First-principles data

MgSc2ZrTe6 (magnesium scandium zirconium telluride) in P-31m
functional: r2SCAN+rVV10
net magnetic moment: 0.0 μB/atom

CaTiO3 in R-3
functional: DFT-HSE06
calculated band gap: 5.4 eV
measured: CaTiO3 (Pnma): band gap = 3.62 eV

Y8Si5 (yttrium silicide) in I4/mcm
functional: DFT-r2SCAN
remark: the magnetic order is undecided
net magnetic moment: 0.1 μB/atom

B5 C1 Mn6 in Amm2
functional: DFT-r2SCAN
bulk modulus: 243 GPa

Cu2ZnSiSe4 in I-42m
functional: HSE06 with spin-orbit coupling
calculated band gap: 1.5 eV
measured: Cu2ZnSiSe4 (orthorhombic, wurtzite-derived, Pmn21): band gap = 2.2 eV

Rb7Al6Si6 (rubidium aluminum silicide) in Fmmm
functional: r2SCAN+rVV10
formation energy: -0.1 eV/atom

Lu14ZrTe18 (lutetium zirconium telluride) in P1
functional: DFT-HSE06
calculated band gap: 0.0 eV

Hg20BeS21 (mercury beryllium sulfide) in P3
functional: HSEsol
calculated band gap: 0.5 eV